At the GGA-PBEsol level, orthorhombic TiNbB4 [Immm, no. 71] shows a mean nearest-neighbour (NN) distance of niobium for a coordination number of 12 of 2.399 Å.